Calculated properties

Formula & Symmetry & Case & Functional & Result \\
\hline
SmRbS$_{2}$ & #166 & electron transport & r2SCAN + SOC & Seebeck coefficient at 900 K and a carrier concentration of 1e+18 cm⁻³ -679 uV/K; Seebeck coefficient at 900 K and a carrier concentration of 1e+19 cm⁻³ -481 uV/K; Seebeck coefficient at 900 K and a carrier concentration of 1e+20 cm⁻³ -286 uV/K; Seebeck coefficient at 900 K and a carrier concentration of 1e+21 cm⁻³ -117 uV/K \\
ZrCs$_{2}$Se$_{3}$ & #63 & free holes & HSE06 + SOC & Seebeck coefficient at 900 K and a carrier concentration of 1e+18 cm⁻³ 689 uV/K; Seebeck coefficient at 900 K and a carrier concentration of 1e+19 cm⁻³ 491 uV/K; Seebeck coefficient at 900 K and a carrier concentration of 1e+20 cm⁻³ 294 uV/K; Seebeck coefficient at 900 K and a carrier concentration of 1e+21 cm⁻³ 107 uV/K \\
ErBi2O4Br & P4/mmm, No. 123 & electrons & r2SCAN + SOC & Seebeck coefficient at 900 K and a carrier concentration of 1e+18 cm⁻³ -486 uV/K; Seebeck coefficient at 900 K and a carrier concentration of 1e+19 cm⁻³ -291 uV/K; Seebeck coefficient at 900 K and a carrier concentration of 1e+20 cm⁻³ -121 uV/K \\
rubidium hexachloroplumbate & #225 & electron transport & HSE06 + SOC & Seebeck coefficient at 900 K and a carrier concentration of 1e+18 cm⁻³ -525 uV/K; Seebeck coefficient at 900 K and a carrier concentration of 1e+19 cm⁻³ -329 uV/K; Seebeck coefficient at 900 K and a carrier concentration of 1e+20 cm⁻³ -150 uV/K \\
Ga$_{2}$Ta$_{3}$ & #127 & free holes & HSE06 + SOC & Seebeck coefficient at 900 K and a carrier concentration of 1e+18 cm⁻³ 21 uV/K; Seebeck coefficient at 900 K and a carrier concentration of 1e+19 cm⁻³ 21 uV/K; Seebeck coefficient at 900 K and a carrier concentration of 1e+20 cm⁻³ 20 uV/K; Seebeck coefficient at 900 K and a carrier concentration of 1e+21 cm⁻³ 18 uV/K \\
thallium lead iodide & #63 & electron transport & HSE06 + SOC & Seebeck coefficient at 900 K and a carrier concentration of 1e+18 cm⁻³ -518 uV/K; Seebeck coefficient at 900 K and a carrier concentration of 1e+19 cm⁻³ -324 uV/K; Seebeck coefficient at 900 K and a carrier concentration of 1e+20 cm⁻³ -158 uV/K; Seebeck coefficient at 900 K and a carrier concentration of 1e+21 cm⁻³ -87 uV/K \\
PdBa$_{4}$O$_{6}$ & #167 & electron transport & r2SCAN + SOC & Seebeck coefficient at 900 K and a carrier concentration of 1e+18 cm⁻³ -813 uV/K; Seebeck coefficient at 900 K and a carrier concentration of 1e+19 cm⁻³ -618 uV/K; Seebeck coefficient at 900 K and a carrier concentration of 1e+20 cm⁻³ -419 uV/K; Seebeck coefficient at 900 K and a carrier concentration of 1e+21 cm⁻³ -217 uV/K \\
tungsten diselenide & #187 & electron transport & HSE06 + SOC & Seebeck coefficient at 900 K and a carrier concentration of 1e+18 cm⁻³ -718 uV/K; Seebeck coefficient at 900 K and a carrier concentration of 1e+19 cm⁻³ -521 uV/K; Seebeck coefficient at 900 K and a carrier concentration of 1e+20 cm⁻³ -326 uV/K; Seebeck coefficient at 900 K and a carrier concentration of 1e+21 cm⁻³ -153 uV/K \\